Computed values

Crystal	Space group	Case	Method	Remark	Result
perovskite gadolinium nickelate(121) surface	Pnma, orthorhombic	-	r²SCAN	-	work function Φ 5.87 eV
Cu2ZnSiTe2Se2(100) surface	C2, monoclinic	-	r2SCAN+rVV10	about 0.5 eV more on a face of like energy	electron affinity χ from a semilocal functional 3.82 eV; ionisation potential from a semi-local functional 4.56 eV
CaMn2F6	P-31m, trigonal	-	r²SCAN	-	volume per atom 13.9 Å³ per atom
YMnCo3B(11-22) surface	P6/mmm, hexagonal	-	r²SCAN	-	COOH adsorption energy (r2SCAN) -2.35 eV; HCOO adsorption energy (r2SCAN) -3.44 eV; E_ads(COOH) − E_ads(HCOO) (r2SCAN) 1.097 eV
Ca2CuIn3	P3m1, trigonal	slab: large	r²SCAN	-	energy of hydrogen adsorption with the regularized-restored SCAN (r²SCAN) functional -0.465 eV; CO adsorption energy (r2SCAN) -1.35 eV; r2SCAN adsorption energy of H relative to that of CO 0.89 eV
YMgAl	P-62m	(11-21) surface	RPBE	-	DFT-RPBE adsorption energy E_ads of O -2.71 eV
ZrNiGe2(110) surface	Pbam, orthorhombic	spin-unpolarized	r²SCAN	-	surface energy 1.41 J m⁻²
luzonite-type In0.75Ga0.25As	P-43m, cubic	-	the study of doping limits (r2SCAN, against HSE06's band edges)	-	E_C − E_F at the n-type doping limit -1.06 eV; E_F − E_V at the p-type doping limit -0.55 eV
HfGeTe3(001) surface	Pnma, orthorhombic	-	r²SCAN	-	surface energy 0.04 J m⁻²
Ti2NiAl3	P4/mmm	(102) surface, no spin	r²SCAN	-	surface energy 2.05 J m⁻²
K2ZrTe3	P2_1/c, monoclinic	-	r2SCAN+rVV10	-	volume per atom 35.6 Å³ per atom
Mg2NbN3	C2/m	-	G0W0 with spin-orbit coupling	-	calculated E_gap 1.82 eV
tristrontium aluminate	R-3, rhombohedral	-	r2SCAN+rVV10	-	K_0 106 GPa
Fe5Si	Immm, orthorhombic	-	r²SCAN	-	density 7.45 g/cm³; energy above the convex hull of competing phases 13 meV per atom; atomisation energy per atom 4.81 eV atom⁻¹; density of states at the Fermi energy 0.76 per eV per atom
Co2CuGe2(011) surface	Pmma, orthorhombic	-	r²SCAN	-	surface energy 1.53 J m⁻²
Bi2OSe2	P4/nmm, tetragonal	scheme: MBD-FI, parts: layers	HSE06+TS (on r2SCAN+D4's structures)	-	E_exf (HSE06+TS) 32.6 meV/Å^2